HSE06 predicts that RbKS (space group Pnma) has a V/N of 33 Å³/atom. revTPSS predicts that VCo3Se4 (space group P-43m) (remark: doubtful: it includes the strain energy of another functional's geometry) has a ΔHf of -0.2 eV per atom. PBEsol gives CdHg4SeSTe3 (space group Pm) an excess enthalpy over a mechanical mixture of R3m CdHg4Se2Te3 and R3m CdHg4S2Te3 of -0.340 meV per atom. optPBE-vdW predicts that neutral antisite B on the N sublattice (next to 1 B) in GaAl6BN8 (space group F-43m) (32-atom supercell, referenced to the pure elements) (remark: doubtful: it includes the strain energy of another functional's geometry) has a ΔEf of 5.7 eV. r2SCAN gives V5Se2S2 (space group C2/m) a density of states within about 0.4 eV of the Fermi energy of 0.648 states/eV per atom. SevenNet-l3i5 (machine-learned potential) gives a neutral Cd interstitial in MgCd5Te6 (space group P-4m2) (24-atom cell, from the pure elements) a ΔEf of 1.3 eV. r2SCAN gives Cu on the Ta site (3-fold site) in ε-tantalum(III) nitride (space group P-62m) (sublattice concentration 1/18) a cell parameter a of 5.200 angstrom, a length of lattice vector c of 2.898 angstrom, an average distance from the dopant site to its 3 nearest neighbors of 2.036 angstrom and a relative change in mean atomic volume of -0.415 %. HSE06 predicts that VMo3Ru12 (space group Imm2) (remark: doubtful: it includes the strain energy of another functional's geometry) has a ΔHf of -0.1 eV per atom. r2SCAN predicts that Pt substituting for Pd (site 1 of 3) in Ca3La3Pd4 (space group C2) (1 in 12) has a substitution energy of -0.8 eV. HSE06 gives Cl on the S site in Cu2ZnSnSSe3 (space group P1) (sublattice concentration 1/4) a computed HOMO-LUMO gap of 0.000 eV. vdW-DF2 predicts that Hf3Ir3Co3AlIn2 (space group Imm2) (remark: doubtful: it includes the strain energy of another functional's geometry) has an excess enthalpy over a mechanical mixture of F-43m HfIrCoAl and F-43m HfIrCoIn of -0.061 meV per atom. PBEsol predicts that neutral interstitial H in Pd3CuO6 (space group R3) (40-atom supercell, referenced to the pure elements) has a ΔEf of -0.3 eV.